Computed values

According to TM, Ba3Sr3Sn2PbGe3 (#5) (remark: doubtful: it includes the strain energy of another functional's geometry) has a formation energy of -0.67 eV/atom.

At the PBEsol level, FeCo4Ni3 (#160) shows a density of states within about 0.2 eV of the Fermi level of 1.078 states/eV per atom, a spin polarisation near the Fermi level of -64.99 % and a largest spin moment on one atom of 2.354 μB.

At the HISS level, a neutral In vacancy defect (next to 1 In, 2 S and 1 Se) in a sheet of ordered InSe0.5S0.5 (simulation box of 32 atoms) (remark: doubtful) shows an electron affinity of 6.47 eV.

Experiment gives FeGe (P6/mmm) a = 4.997 Å (hexagonal). At the PBEsol level, hexagonal FeGe (#191) shows a lattice constant a of 4.898 Å, a lattice constant c of 3.979 Å, a density of 7.741 g/cm³, a mean distance to the nearest neighbour of 2.442 Å and a shortest distance between two atoms of 2.441 Å.

At the PBEsol level, a (100)-oriented surface of AlAsO4 (#65) (slab thickness = 12.0 Å) shows a surface energy of 2.23 J/m2.

According to HSE06+D3(BJ), a two-dimensional structure of ordered Zr0.25Ti0.75Te2 (#166) (3 ML) (remark: doubtful) has a density of states within about 0.2 eV of the Fermi level of 0.196 states/eV per atom.

At the vdW-DF2 level, a neutral Sr vacancy defect in SrHfO3 (#148) (30-atom simulation cell, with respect to the elemental phases) (remark: doubtful: it includes the strain energy of another functional's geometry) shows a formation energy of 9.22 eV.

According to OFR2, a neutral S vacancy defect (site 2 of 3) in ZrSnS3Te (#156) (24-atom simulation cell, with respect to the elemental phases) (remark: doubtful: it includes the strain energy of another functional's geometry) has a formation energy of 1.79 eV.